Calculated properties

Compound; Symmetry; Theory; Result
YScInN3; P3m1; DFT-PBEsol; "hole effective mass (harmonic mean over directions) 0.589 m_e; G_Hill 105.8 GPa; VRH Young's modulus 266.6 GPa; elastic modulus C11 355.2 GPa; elastic modulus C12 111.8 GPa"
HfV2IrO8; C2/m; DFT (LDA); magnetization M 0.00 Bohr magnetons per atom
Ga3Al3As3Bi2Sb; Cm; MACE-MPA-0 (machine-learned potential); E_f -0.18 eV atom⁻¹
Pb3SeO6; Cmcm; r2SCAN+rVV10; "ρ_calc 7.090 g/cm^3; average nearest-neighbor distance ⟨d_NN⟩ 1.961 Å; a 10.51 Å; cell parameter along the b axis 12.06 Å; cell parameter along the c axis 5.884 Å; mean distance between the selenium site and the 4 closest atoms 1.647 Å"